First-principles data

Y2Pd2Ga [P4/mbm], (100) surface, 11.2 Å film
functional: r²SCAN+D3(BJ)-ATM
work function: 3.2 eV

SrRhPdP₂ (strontium rhodium palladium phosphide) [I4̄m2], (100) surface, film thickness 8.3 Å
functional: DFT-HSE06
work function: 3.7 eV

IrBiO₄ (iridium bismuth oxide) [P2₁/c], (001) surface, film thickness 11.0 Å
functional: DFT-HSE06
work function: 5.6 eV

YRh2Sn [P63/mmc], (10-10) surface, 3.8 Å film
functional: DFT-r2SCAN
work function: 3.5 eV

HfMoSi4 [P4/mmm], (110) surface, 4.5 Å film
functional: TM
work function: 4.2 eV

intermetallic Ca₂MgCu₄(101) slab [I4/mcm], film thickness 6.0 Å
functional: DFT-HSE06
work function: 3.4 eV

Ge6 In1 Te8 [R3̄], 2D form, 1 layer thick
functional: rev-vdW-DF2
work function: 5.3 eV

intermetallic RuRh₈(100) slab [I4/mmm], film thickness 16.0 Å
functional: DFT-PBEsol
work function: 4.7 eV

TiRhP (titanium rhodium phosphide) [P6̄2m], (101̄0) surface, film thickness 10.8 Å
functional: vdW-DF-cx
work function: 3.5 eV

Au₈Sb (gold antimonide) [I4/mmm], (100) surface, film thickness 8.9 Å
functional: DFT-PBEsol
work function: 5.0 eV

intermetallic YbNiGa(001) slab [Pnma], film thickness 7.3 Å
functional: DFT-HSE06
work function: 2.5 eV

intermetallic Fe₃Ir, (100) slab, ~8 Å thick ({0001} of the parent hexagonal lattice)
functional: DFT-r2SCAN
remark: doubtful
work function: 5.0 eV

HfPt2Cu, (100) film, about 8 Å thick ({110} on the underlying tetragonal axes), with Ag for the outermost Cu
functional: DFT-HSE06
work function: 4.5 eV

WMn₂Si (tungsten manganese silicide) [Fm3̄m], (110) surface, film thickness 6.1 Å
functional: DFT-r2SCAN
remark: doubtful
work function: 4.6 eV

Y2Ga3Al3 [R-3m], (10-11) surface, 10.4 Å film
functional: MS0
work function: 3.5 eV

intermetallic Zr₃Fe₂Au, (101) slab, thickness t ≈ 9 Å (ordered-cell indices)
functional: DFT-PBEsol
work function: 3.9 eV

CaNi4Ge6 [I-42m], (001) surface, 8.7 Å film
functional: DFT-r2SCAN
work function: 4.5 eV

YNiCu, (110) film, about 9 Å thick (on the ordered crystal's own axes)
functional: DFT-HSE06
work function: 3.1 eV

In1 Sb2 Se1 [R3m], 2D form, 3 monolayers
functional: HSE06+D3(BJ)
remark: doubtful
work function: 5.4 eV

intermetallic ErAu₄(110) slab [I4/m], film thickness 9.4 Å
functional: DFT-r2SCAN
work function: 4.8 eV

Hf₂TaNbGe₂ (hafnium tantalum niobium germanide) [Immm], (100) surface, film thickness 7.6 Å
functional: r²SCAN+SOC
work function: 4.1 eV

InGaAl₂N₄ (indium gallium aluminum nitride) [C2/m], (010) surface, film thickness 6.0 Å
functional: DFT-r2SCAN
work function: 4.8 eV

intermetallic TaMo₃(100) slab [P4/nmm], film thickness 9.5 Å
functional: r²SCAN+SOC
work function: 4.0 eV

CaCo2B2N [I4/mmm], (100) surface, 3.4 Å film
functional: PBEsol+SOC
work function: 4.1 eV